First-principles data

- AlN(0001) covered with ¾ F per top-layer Al, recoil ejection of AlF from the surface, kick along the outward normal to the group AlF as a whole with ligands that it shared with its neighbours, which has 3 Al-N, 1 Al-F and 1 F-Al bonds to the surface and whose Al lies 1.69 Å below the highest atom, 1.00 nm² cell at 0 K, one trajectory after a recoil of 13.12 eV, the departing fragment being the kicked atoms with any ligands that hung on them, less any that have broken away: r2SCAN molecular dynamics height gained by the departing fragment at t = 114.04 fs 3.53 Å, height gained by the departing fragment at t = 145.39 fs 4.02 Å
- amorphous HfO2 with 6.7 OH per nm², then with OH replaced by Cl at 3.3 per nm², recoil ejection of Hf from the surface, kick along the outward normal to the Hf atom, which has 5 Hf-O and 2 Hf-Cl bonds to the surface and lies 3.39 Å below the highest atom, 1.19 nm² cell at 0 K, one trajectory after a recoil of 15.57 eV, the departing fragment being the kicked atoms with any ligands that hung on them, less any that have broken away: r2SCAN molecular dynamics (remark: may be off, as the trajectory didn't conserve energy well; a learned potential made the glass) height gained by the departing fragment at t = 13.3 fs 0.53 Å, height gained by the departing fragment at t = 28.3 fs 1.04 Å, height gained by the departing fragment at t = 44.8 fs 1.50 Å, height gained by the departing fragment at t = 67.3 fs 2.00 Å, height gained by the departing fragment at t = 95.8 fs 2.52 Å, height gained by the departing fragment at t = 128.5 fs 3.01 Å